Computed values

monoclinic Y4Se3O2 in C2/m, no. 12, substitutional phosphorus on the selenium site (PSe) (6-fold site), 1 out of 9 by PET-OMat-S (machine-learned potential) → substitution energy -0.1 eV
BaCoSO in P21/m, Na substituting for Ba, 1 in 8 by r2SCAN → substitution energy 3.0 eV
cubic Au3La3Sb4 in I-43d, no. 220, substitutional phosphorus on the antimony site (PSb), 1 out of 16 by r2SCAN → substitution energy 0.5 eV
fergusonite gadolinium niobate, substitutional bromine on the oxygen site (BrO) (3-fold site), 1 out of 16 by r2SCAN (remark: doubtful: it includes the strain energy of another functional's geometry) → substitution energy 5.4 eV
cubic CrNaF6 in Fm-3m, no. 225, substitutional strontium on the sodium site (SrNa), 1 out of 4 by r2SCAN+rVV10 (remark: doubtful: the run may have ended in a false, metastable or unconverged electronic or spin state) → substitution energy -5.6 eV
monoclinic InNaK2P2 in C2/c, no. 15, substitutional selenium on the phosphorus site (SeP), 1 out of 8 by PBEsol → substitution energy -0.6 eV
orthorhombic Rh2Si in Pnma, no. 62, substitutional tin on the silicon site (SnSi), 1 out of 8 by AM05 (remark: doubtful: it includes the strain energy of another functional's geometry) → substitution energy 1.8 eV
MgCu2SiS4 in Pmn21, Pd substituting for Si, 1 in 4 by r2SCAN+rVV10 → substitution energy 3.0 eV